DFT results

ordered Ba₁.₅Sr₀.₅CuSe₂ [P2₁] was studied in r²SCAN, where its total magnetic moment per atom equals 0.00 μB per atom.

Within r²SCAN+rVV10, GeSe₃ [P2₁/c] is found to have a total magnetic moment per atom of 0.00 μB per atom.

LiCaCuS₂ [P3m1] was studied in r²SCAN, where its total magnetic moment per atom equals 0.00 μB per atom.

PtCu₂Al₂ [I-42d] was studied in r²SCAN+rVV10, where its total magnetic moment per atom equals 0.00 μB per atom.

CrGa₅ [P-1] was studied in r²SCAN, where its total magnetic moment per atom equals 0.00 μB per atom.

Within r²SCAN, V₁₂Cu₃Ga₄AlN₄ [P1] is found to have a total magnetic moment per atom of 0.00 μB per atom.

ZnBe₃WN₄ [R3m] was studied in r²SCAN, where its total magnetic moment per atom equals 0.00 μB per atom.

Within r²SCAN, Sc2Ta3Ir5 [Cmcm] is found to have a total magnetic moment per atom of 0.00 μB per atom.

Within r²SCAN, Be₃N₂ (triberyllium dinitride) [R-3c] is found to have a total magnetic moment per atom of 0.00 μB per atom.

V₂AuGe [P-1] was studied in r²SCAN, where its total magnetic moment per atom equals 0.00 μB per atom.

NbMoMn3P5 [Pmc21] was studied in r²SCAN+rVV10 (remark: the magnetic order is undecided), where its total magnetic moment per atom equals 0.00 μB per atom.

KLi₂(OH)₃ [P2₁/m] was studied in r²SCAN+rVV10, where its total magnetic moment per atom equals 0.00 μB per atom.

LaCrMoN4 [Imm2] was studied in r²SCAN, where its total magnetic moment per atom equals 0.00 μB per atom.

ZnTaN₂ [Pmmn] was studied in r²SCAN, where its total magnetic moment per atom equals 0.00 μB per atom.

Within r²SCANh, Zn₂W₃O₈ [P2₁3] is found to have a total magnetic moment per atom of 0.00 μB per atom.

La₂AlSe₅ [Pmc2₁] was studied in r²SCAN+rVV10, where its total magnetic moment per atom equals 0.00 μB per atom.